Simulation summary

1. bare Mo(110), ordered monolayer of the amine C10H6F17N (R-NH2 → RNH2*, R = 1H,1H,2H,2H-perfluorodecyl), 3.58 molecules per nm², 1 per cell: optB88-vdW on rev-vdW-DF2 geometries (remark: not checked against measurements) SAM formation energy per molecule vs the unfunctionalized surface and gas-phase precursor (negative if exothermic) -2.23 eV
2. low-density amorphous InGaZnO4 (5.24 g/cm³), In atom (with a share of the trapped electrons; neighbours O at 2.09, 2.18, 2.19 and 2.19 Å; nearest metal In at 2.86 Å; 2.59 Å from the defect) at interstitial H (charge -1; as a hydroxyl; nearest metals In at 2.6 Å, Zn at 2.6 Å, Ga at 3.0 Å, Ga at 3.0 Å and Ga at 3.1 Å): HSE06 ΔSCF on r2SCAN geometries (remark: not checked against measurements; a learned potential made the glass; metals trap two of the electrons, and in HSE06 such forms are almost never as stable as charge +1; without the cell's charged background, about 0.2 eV higher per unit of positive charge) In 3d core-level binding energy shift relative to the In average in the defect-free film -0.45 eV
3. gas-phase reaction AsH2(NEt2) → AsH2 + NEt2: PBE0-D3(BJ) As-N bond length to the leaving ligand in the reactant 1.851 Å, total Wiberg-Mayer bond order to the leaving ligand 0.93, relaxed force constant of the cleaved bond, before cleavage 286 N/m, QTAIM charge of the leaving ligand in the reactant -0.46 e, ΔE_elec for dissociation into unrelaxed fragments 238 kJ/mol
4. W_3/Si(100)-p(2×2), clean, asymmetric dimers, most favorable adsorption geometry found, cluster unreacted with the surface: DFT-PBEsol (remark: the same calculation in r2SCAN+rVV10 missed its lab check; may include a change of the surface itself; an atom lies within the surface; rests on an intact structure that is metastable against reacting with the surface; a cluster reacted with the surface in this method; the flat form isn't level) detachment energy of one atom to an isolated adatom 1.17 eV
5. gas-phase reaction HfCp(NMe2)3 + H2O → HfCp(NMe2)2(OH) + HNMe2: transition-state theory on ωB97M(2)//PBE0-D3(BJ) (remark: not checked against measurements; the reactants first form a complex; the barrier from the reactants' complex may be much higher) log10 of the rate per molecule in s⁻¹ at a co-reactant partial pressure of 100 Pa and 200 °C 2.1, log10 of the rate per molecule in s⁻¹ at a co-reactant partial pressure of 100 Pa and 300 °C 2.0, log10 of the rate per molecule in s⁻¹ at a co-reactant partial pressure of 100 Pa and 400 °C 1.9
6. Si3H8 on Cp-covered NiSi(111) (mixed Ni/Si termination, initially 1.9 Cp ligands per nm²), cell cross-section 1.54 nm^2: r2SCAN+rVV10//rev-vdW-DF2 (remark: the same calculation in rev-vdW-DF2 missed its lab check on clean surfaces; an adsorbed state may be short-lived; the clean surface's cell may differ in width) change in E_ads with respect to the pristine surface (positive = less strongly bound) 0.05 eV
7. SeF⁺ formation from gas-phase SeOF (e⁻ + SeOF → SeF⁺ + O + 2e⁻): PBE0-D3(BJ)//ωB97X-D3(BJ) (remark: not checked against measurements) thermochemical onset at 0 K 14.12 eV
8. a free-standing (011) film of 8 cation layers cut from monoclinic (P21/c) Hf0.5Zr0.5O2, Hf and Zr in alternate planes, in-plane lattice relaxed, with areas as cut, bare: r2SCAN on r2SCAN+rVV10 geometries (remark: not checked against measurements) specific surface energy (mean of both faces) 1.6 J m⁻², energy difference E − E_m (m: bulk monoclinic P21/c phase) 482.3 meV per cation, unsigned vacuum potential jump ΔV_vac between opposite faces 0.01 eV